Calculated properties

Calculations on the reaction Ge-Se + NH3 → Ge-NH2 + H-Se of one molecule with one Ge-Se bond in a-GeSe (at one 2.4 Å bond picked as typical, with the attacked Ge bonded to 2 Se and 2 Ge, and the leaving Se to 2 Ge at an angle of 96° to the bond, before the molecule comes) with r2SCAN+rVV10 (remark: a learned potential made the glass) yield a Bader charge of the attacked Ge of 0.44 e and a Bader charge of the leaving Se of -0.52 e. Calculations on a free-standing 0.73 nm thick (001) film of ZrSi2 (space group Cmcm) (4 atomic layers, 300 K, current along [100]) with RPBE on rescaled r2SCAN geometries (remark: not checked against measurements) yield a ballistic conductance per width of 3.64 G₀/nm, a ballistic conductance per cross-sectional area of 0.382 ×10¹⁵ S/m², a ratio to the bulk's ballistic conductance per area of 1.12 and a ratio to the bulk's conductivity (at the same constant relaxation time) of 0.803.